Calculated properties

[r2SCAN meta-GGA] reduced-density amorphous InGaZnO₄ (ρ = 4.75 g cm⁻³), O atom (bonded to 2 In, 1 Ga and 1 Zn at 1.93 to 2.26 Å), defect-free quenched configuration #7 (remark: such values missed their lab check; a learned potential made the glass): nuclear quadrupole coupling constant C_Q of ¹⁷O = 2.29 MHz, η (EFG) = 0.67
[r2SCAN meta-GGA] S at the (101̄2)[12̄10] symmetric tilt grain boundary of hcp Ru, Γ = 1/0.69 atoms/nm² (remark: not checked against measurements): free surface segregation energy E_seg (bulk Ru substitutional reference, as-cleaved solute site, exothermic negative) = -2.82 eV
[r²SCAN+rVV10] 180° domain wall on the (112̄0) plane in wurtzite ZnO, inversion domain boundary of armchair type, -2% equibiaxial strain ⊥ c (remark: this method missed its lab check): expansion perpendicular to the domain wall = 9 pm
[LAK] Si_Hf in an amorphous-HfO₂ stack between W(110) electrodes carrying 6.2×10¹⁴ additional O per cm², site in the amorphous HfO₂ film with 7 O bonds, 3.2 Å from the electrode's outermost plane at interface 1, 8.8×10¹³ cm⁻² (remark: one site in one model): defect-to-electrode electron transfer (Bader charge analysis) = 0.15, QTAIM atomic charge of Si = 3.33 e